Calculations on Na-Y co-doped wurtzite ZnO with 16.7% Na and 16.7% Y on the cation sites (stress-free, one quasi-random Zn32Na8Y8O48 cell, lowest unconstrained path found for polarization reversal in 48 formula units) with HSE06 on r2SCAN+rVV10 geometries yield a computed band gap (at the transition state) of 2.76 eV.
Calculations on an O atom (bonded to 2 Ga and 1 Zn at 1.83 to 1.93 Å) (the lower in coupling of 2 such) in amorphous Ga-Zn oxide (Ga:Zn = 2:1) (defect-free, quenched sample 8) with LAK on r2SCAN geometries (remark: such values missed their lab check; a learned potential made the glass) yield a quadrupole coupling C_Q of ¹⁷O of 4.44 MHz.
With HSE06 hybrid DFT, we obtain for the point defect In_Bi in rhombohedral Bi2Te3 (space group R-3m) (remark: a further charge may be stable; this method missed its lab check) a highest stable charge of 0.00 e.
Calculations on an O atom (bonded to 3 Al at 1.78 to 1.84 Å; 2.5 Å from the defect's centre; 5.3 Å into the amorphous Al2O3 from the interface) at an O vacancy (charge 0; 5.2 Å into the amorphous Al2O3 from the interface) in a stack of amorphous Al2O3 film on amorphous SiO2 with PBEsol ΔSCF on HSE06 geometries (remark: atoms' shifts narrowly missed their lab check; one small model of the interface) yield a core-level O 1s binding-energy shift (relative to the same atom without the defect) of -0.26 eV, an initial-state part of the O 1s shift (relative to the same atom without the defect) of 0.05 eV and a final-state (screening) part of the O 1s shift (relative to the same atom without the defect) of -0.31 eV.
With transition-state theory on PBEsol with r2SCAN+rVV10's prefactor, we obtain for a single Sn adatom at a close-packed step of Mo(110) (remark: the same calculation in r2SCAN+rVV10 missed its lab check on barriers) a rate per path of hopping along the step's foot (25 °C) of 570000 s⁻¹, a rate per path of hopping along the step's foot (100 °C) of 1.2e+07 s⁻¹, a rate per path of hopping along the step's foot (250 °C) of 3.6e+08 s⁻¹ and a rate per path of hopping along the step's foot (400 °C) of 2.4e+09 s⁻¹.
Calculations on an In atom (bonded to 4 O; to 5 O without the defect; 2.37 Å from the defect) at an O vacancy holding one H (charge +1; as H on metal; the missing O was bonded to 2 In and 2 Ga; nearest metals Ga at 1.9 Å, Ga at 2.2 Å, In at 2.4 Å, In at 2.4 Å and Zn at 3.5 Å) in amorphous In-Ga-Zn oxide (In:Ga:Zn = 2:3:1) with LAK on r2SCAN geometries (remark: such values missed their lab check, which had only other elements; a learned potential made the glass) yield a quadrupole coupling C_Q of ¹¹⁵In of 412 MHz.
With RPBE//rev-vdW-DF2, we obtain for the reaction N2H4* → 2 NH2* on Ir(211) precovered with 1.6 hfac per nm² (1.82 nm² cell, hfac: hexafluoroacetylacetonate) (remark: the clean surface's cell may differ in width) an energy of the transition state less that on the clean surface, both relative to the gas of -0.57 eV.
Calculations on a Ga atom (bonded to 4 O; 1.80 Å from the defect) at an O vacancy (charge +2; the missing O was bonded to 2 Ga and 1 Zn; nearest metals Ga at 1.8 Å, Zn at 1.9 Å, Ga at 2.7 Å, Ga at 2.7 Å and Ga at 3.4 Å) in amorphous 2:1:1 indium-gallium-zinc oxide with r2SCAN meta-GGA (remark: such values missed their lab check; a learned potential made the glass) yield a quadrupole coupling C_Q of ⁷¹Ga of 23.9 MHz and a field-gradient asymmetry η of 0.48.
Calculations on a 5-atom Nb cluster on bare RuAl(110) (lowest form found, unreacted with the surface) with r2SCAN+rVV10 (remark: this method missed its lab check; the program warned about an electronic state; the slab's magnetism may be an artefact) yield a binding energy per atom against isolated adatoms (positive if bound) of 0.04 eV, an energy to detach one atom as an isolated adatom of 0.33 eV, an energy per atom relative to the bulk metal of 0.39 eV, a binding energy per atom against free atoms (positive if bound) of 6.37 eV and an energy to split into adsorbed clusters of 3 and 2 atoms of 0.96 eV.
With optB88-vdW//rev-vdW-DF2, we obtain for H loss from Si3H8* to give SiH3SiHSiH3* and H* on the Si-terminated (112) facet of tetragonal-phase WSi2 already carrying 12.9 O adatoms per nm² (1.24 nm² cell) (remark: the same calculation in rev-vdW-DF2 missed its lab check on clean surfaces' barriers; the surface itself rearranges; it may split as it lands; may include a further rebuilding of the surface) an activation barrier from the adsorbed reactant of 1.28 eV.
Calculations on one H trapped in an O vacancy in amorphous SnO2 (charge -1, with H bonded to Sn at 1.72 Å, and 2.41 Å from the nearest O) with r2SCAN meta-GGA (remark: a learned potential made the glass; this method's wavenumbers just missed their lab check) yield a highest harmonic wavenumber of H of 1827 cm-1 and a Bader charge of H of -0.36 e.
Calculations on the (Ta_Hf–Al_Zr) defect complex in ZrHfO4 (space group Pc) (polar orthorhombic phase, Hf and Zr in alternate (001) planes, charge 0) with r2SCAN meta-GGA (remark: such values missed their lab check) yield an initial-state O 1s binding-energy shift from the perfect crystal (one atom 4.0 Å from the defect's centre) of 0.22 eV.
Calculations on the etch step (*Ge)2(*GeH)Ge• + HF(g) → (*Ge)2(*GeH)GeF + H(g) (the dangling bond taking F from HF) on Ge(100)-(2×1), with one H on each dimer atom (1.28 nm² cell) with RPBE//r2SCAN+rVV10 (remark: not checked against measurements) yield a reaction energy (from the separated reactants to the separated products) of 1.29 eV.
Calculations on tetragonal (P42/nmc) HfO2 with Y on 3.12% of the cation sites and H on 1.56% of the anion sites (stress-free, one quasi-random Hf31YO63H cell) with r2SCAN+rVV10 (remark: not checked against measurements) yield a Hill bulk modulus of 202 GPa and a Hill shear modulus of 61 GPa.
With r2SCAN + a Boltzmann size-effect model, we obtain for In4NiCa (space group Cmcm) ((001) top surface, current in that plane and perpendicular to [100], single crystal with fully diffuse surfaces) (remark: not checked against measurements; its bulk resistivity comes from a calculation that missed its lab check) a square-wire resistivity at 295 K (5 nm wide) of 55.9 μΩ cm, a square-wire resistivity at 295 K (10 nm wide) of 39.3 μΩ cm and a square-wire resistivity at 295 K (20 nm wide) of 30.4 μΩ cm.
Calculations on the surface reaction SiH2I2_ad → SiH2I_ad + I_ad on Si-terminated NiSi2(111) in the presence of 7.8 coadsorbed Cl per nm² (1.15 nm² cell) with harmonic transition-state theory on optB88-vdW//rev-vdW-DF2 (remark: the same calculation in rev-vdW-DF2 missed its lab check on clean surfaces' barriers; the barrier may be too high, as the path starts above the reactants' lowest state; the surface itself rearranges; the layer rearranges into a higher form than its reference, and a lower one may exist) yield a log10 of the forward rate constant in s⁻¹ (200 °C) of -18.3, a log10 of the forward rate constant in s⁻¹ (300 °C) of -13.1, a log10 of the forward rate constant in s⁻¹ (400 °C) of -9.4 and a log10 of the reaction probability per collision from the gas (300 °C, if the layer doesn't block it) of -26.3.
Calculations on an In atom (bonded to 6 O at 2.10 to 2.47 Å) in amorphous 5:1:3 indium-gallium-zinc oxide (defect-free, quenched sample 6) with LAK on r2SCAN geometries (remark: such values missed their lab check, which had only other elements; a learned potential made the glass) yield a quadrupole coupling C_Q of ¹¹⁵In of 213 MHz.
Calculations on the reaction ZrI4* + Al* → ZrI3* + AlI* on Al-terminated D023-ZrAl3(110) with harmonic transition-state theory on RPBE//rev-vdW-DF2 (remark: the saddle is only one stage's, and another may be higher; DFT didn't follow the whole path) yield a log10 of the forward rate constant in s⁻¹ (200 °C, per site at unit coverages) of 6.2, a log10 of the forward rate constant in s⁻¹ (300 °C, per site at unit coverages) of 7.4, a log10 of the forward rate constant in s⁻¹ (400 °C, per site at unit coverages) of 8.2 and a log10 of the backward rate constant in s⁻¹ (300 °C, per site at unit coverages) of 8.8.
With r2SCAN with half a core hole, we obtain for an O atom (of a hydroxyl; neighbours In at 2.14 Å (which has 5 O), In at 2.27 Å (6 O), In at 2.42 Å (6 O); H at 1.015 Å; 1.02 Å from the defect) at interstitial H (charge +1; as a hydroxyl; nearest metals In at 2.5 Å, In at 2.6 Å, In at 2.7 Å, In at 2.8 Å and In at 2.9 Å) in a-In2O3 (1 eV broadening, energy scale calibrated to ZnO's measured peak) (remark: not checked against measurements; a learned potential made the glass) a peak cross-section of the O K-edge absorption (1st of 2 peaks) of 0.95 Mb and a peak cross-section of the O K-edge absorption (2nd of 2 peaks) of 1.30 Mb.
Calculations on the (H_i–Y_Hf) defect complex in polar orthorhombic HfO2 (space group Pca21) (in its lowest form at each charge) with r2SCAN meta-GGA (remark: not checked against measurements) yield a lowest principal value of the elastic dipole (positive if it expands the crystal) (charge -2, Fermi level at the valence band top) of 6.4 eV, a middle principal value of the elastic dipole (positive if it expands the crystal) (charge -2, Fermi level at the valence band top) of 11.8 eV and a highest principal value of the elastic dipole (positive if it expands the crystal) (charge -2, Fermi level at the valence band top) of 24.0 eV.
Calculations on subsurface O interstitial at the Sc-terminated ScSi(010) surface (axes c < a < b, 1.7 O atoms/nm², most stable site 2.15 to 4.3 Å deep) with rev-vdW-DF2 (remark: this method missed its lab check on pure metals; run without spin, though it may be magnetic) yield an absorption energy (O taken from gaseous H2O minus H2, negative if exothermic) of -1.39 eV and an energy relative to O on the surface of 0.10 eV.
Calculations on the gas-phase reaction B(CH3)(OH)2 + H2O → B(OH)3 + CH4 with PW6B95-D3(BJ)//ωB97X-D3(BJ) (remark: the same calculation in ωB97M-V missed its lab check on activation energies) yield an activation enthalpy at 298 K (from separated reactants, singlet path) of 148.0 kJ/mol.
With RPBE, we obtain for Sb diffusion in bulk Ru (remark: the same calculation in r2SCAN missed its lab check) an energy of the substitutional Sb above the most stable state of Sb there of 0.00 eV and an energy of the pair of substitutional Sb and a vacancy on Ru sites above the most stable state of Sb there of 2.03 eV.
Calculations on wurtzite AlN with Ca on 8.33% of the cation sites and Hf on 8.33% of the cation sites ((0001) film at -1% biaxial strain, one quasi-random Al40Ca4Hf4N48 cell, uniform polarization reversal through the layered hexagonal structure) with DFT-LDA (remark: not checked against measurements) yield a switching barrier of 399.9 meV per formula unit, an energy of the reversed state relative to the start, with the dopants left in place of 16.5 meV per formula unit and a spontaneous polarization (half the charge switched along c) of 129.0 μC/cm².